Simulation summary

According to HSE06, Cl substituting for Te (site 6 of 8) in Cd3Zn5Te8 [Cm] (1 in 24) (remark: doubtful) has a ΔE_sub of 0.78 eV.
At the HSE06 level, 2H-YCuO₂(11-20) [P6₃/mmc] (slab thickness = 5.3 Å) shows an average nearest-neighbor distance ⟨dNN⟩ of 1.901 Å, a slab thickness between the outermost nuclei of 3.303 Å and a minimum interatomic distance of 1.805 Å.
At the HISS level, monoclinic BaHf₂O₅ [C2/m] shows a theoretical largest Eg near the Fermi energy of 5.976 eV and a theoretical occupied-unoccupied gap of 5.976 eV.
According to GGA-PBEsol, Au_Pt in orthorhombic VRuFePt [Pmmm] (substituted fraction x = 1/8) (remark: doubtful) has a ΔE_sub of 1.11 eV.
According to r²SCAN, hexagonal GdPt₂In(10-10) [P6₃/mmc] (slab thickness = 11.8 Å) has a work function φ of 3.71 eV.
At the PET-MAD-S 1.6+D3(BJ) (machine-learned potential) level, monoclinic Sn₄GeS₄Se₆ [Cm] (remark: without LO-TO splitting) shows a top zone-centre optical mode of 323 1/cm.
According to GGA-PBEsol, Sn2GeSe4 [C2/m] has a volume per atom of 25.3 A^3/atom.
At the HSE06 level, trigonal FeCo₅Pd₂(11-20) [P3m1] (slab thickness = 3.8 Å) shows a theoretical bandgap energy of 0.00 eV.
At the HSE06 level, tetragonal Mg₄RhNi(110) [P4/mmm] (slab thickness = 8.8 Å) shows a theoretical bandgap energy of 0.00 eV.
According to GGA-PBEsol, Co_Fe in tetragonal FePt₂Ni [P4/mmm] (substituted fraction x = 1/8) has a density of states within about 0.4 eV of the Fermi energy of 0.990 states/eV per atom, a spin polarization ratio near the Fermi energy of -49.56 %, a net spin magnetic moment per cell of 36.2 μ_B and a maximum local spin moment of 3.166 μ_B.
At the GGA-PBEsol level, Vac_Li[0] (next to 5 Li, 4 N and 1 V) in alpha-Li₇VN₄ (48-atom cell, μi = μi(pure element)) (remark: doubtful) shows a formation enthalpy of 2.69 eV.
At the GGA-PBEsol level, the (100) surface of NiSeO3 [Pnma] (11.7 Å film) (remark: not the ground state) shows a maximum local spin moment of 1.584 μ_B.
According to r²SCAN, triclinic YSc₆InSiN₇ [P1] (dopants far apart) (remark: doubtful: the reference from which the result counts may be unsound) has an E_int of the pair (< 0 for attraction) of -2.031 eV.
At the GGA-PBEsol level, BaSrY2F10 [C2/m] (remark: doubtful) shows a hole effective mass mh* harmonically averaged over directions of 1.137 mₑ.
At the GGA-PBEsol level, laurionite-type BaHOCl(010) (slab thickness = 7.1 Å) shows an IP of 5.50 eV.
At the GGA-PBEsol level, the (100) surface of Sr5N2Se2 [C2/m] (11.5 Å film) shows an IP of 3.30 eV.